Q: What does r²SCAN+rVV10 give for ScOBr (scandium oxide bromide) (Pmmn, no. 59)?
A: The quadrupole coupling size (O) is 0.157 MHz, the highest NQR line (O) is 0.042 MHz, the field gradient Vzz (Br) is -7.45 ×10²¹ V/m², the field gradient's asymmetry (Br) is 0.06, the quadrupole coupling size (Br) is 55.6 MHz and the highest NQR line (Br) is 27.8 MHz.

Task: estimate the r2SCAN result for ErAgSi (P-62m).
Answer: shear modulus 62.7 GPa, Young's modulus 155 GPa, Poisson ratio 0.24, density 8.65 g/cm³, hydrostatic bulk modulus 99.4 GPa and universal anisotropy index 0.12

Task: estimate the r2SCAN result for Ba2Zn7F18 (P-1).
Answer: shear modulus 31.3 GPa, Young's modulus 82.9 GPa, Poisson ratio 0.33, density 5.23 g/cm³, hydrostatic bulk modulus 78.7 GPa and universal anisotropy index 0.18

Task: estimate the r²SCAN + spin-orbit coupling result for C$_{10}$H$_{15}$As$_{5}$Cu$_{2}$FeI$_{2}$ (P$\bar{1}$, no. 2).
Answer: valence spin splitting 0.00 meV, valence spin splitting coefficient α 0.00 eV Å, conduction spin splitting 0.00 meV and conduction spin splitting coefficient α 0.00 eV Å

Task: estimate the r²SCAN+U result for CuAu$_{2}$F$_{12}$ (C2/c, no. 15).
Answer: calculated band gap 1.8 eV

Task: estimate the r²SCAN+rVV10 result for PuMg$_{2}$Bi$_{2}$ (P$\bar{3}$m1, no. 164).
Answer: formation energy -0.5 eV/atom

Task: estimate the r2SCAN result for MgCuAl (Fmmm).
Answer: interband ε2 (3 eV) 12 and interband ε2 (5 eV) 3.8

Q: What does r²SCAN+U+rVV10 give for Li2CuPuCl8 (P-1)?
A: The formation energy is -1.7 eV/atom.

Task: estimate the r2SCAN result for V$_{3}$Zn$_{4}$ (P2$_{1}$/m, no. 11).
Answer: electrons per atom (filled shells, V 3d) 4.1, band centre from the Fermi level (filled shells, V 3d) -1.73 eV, electrons per atom (filled shells, Zn 3d) 10 and band centre from the Fermi level (filled shells, Zn 3d) -7.62 eV

Q: What does r²SCAN+rVV10 give for Rb$_{3}$P$_{11}$ (Pbcn, no. 60)?
A: The calculated least direct gap is 2.02 eV.

Q: What does r²SCAN+U give for La2MnFeO6 (P-1)?
A: The volume is 12 Å³/atom.

Q: What does r2SCAN give for Gd$_{2}$YMg$_{3}$AuGa$_{2}$ (Amm2, no. 38)?
A: The sizes of spin moments (with spin-orbit coupling, Gd) is 7.16 μB.